Computed values

| Compound | Space group | Method | Permittivity at 633 nm (ε1) | Permittivity at 633 nm (ε2) |
|---|---|---|---|---|
| TiPdCu | I4mm | r2SCAN | 8.5 | 16 |